terlinguaite (Hg2OCl) by HSE06 hybrid DFT => calculated bandgap 2.8 eV
TlAgTcCl6 (P-31c) by r2SCAN+rVV10 shifted to the HSE06 gap => RI at 589 nm (polarization ⊥ c) 2.34, refractive index nc at 589 nm 2.24